clean Ru(0001) vs. SiOCH modelled as methylated a-SiO₂ with 2.8 Si-CH₃/nm² and 1.4 OH/nm², initial uptake of (benzene)(1,3-cyclohexadiene)ruthenium after the inhibitor (dimethylamino)trimethylsilane (100 Pa; a full layer wherever it stays), precursor partial pressure 10 Pa by transition-state theory on r²SCAN+rVV10 (no better than guessing on published processes) (remark: this method missed its lab check on sticking probabilities; first steps on ideal surfaces, not a film's selectivity; one patch of a glass that a learned potential made; the limits are for a further step that takes 1 s or no time; the slab may have a lower form; this approach missed its lab check on selectivity; uptake on Ru(0001) may be too high; uptake on SiOCH may be too low) → lower bound on the orders of magnitude by which uptake is faster on Ru(0001) than on SiOCH at 250 °C 17.1, lower bound on the orders of magnitude by which uptake is faster on Ru(0001) than on SiOCH at 350 °C 15.1, upper limit of log10(R_Ru(0001)/R_SiOCH) for uptake at 250 °C 19.8, upper limit of log10(R_Ru(0001)/R_SiOCH) for uptake at 350 °C 19.5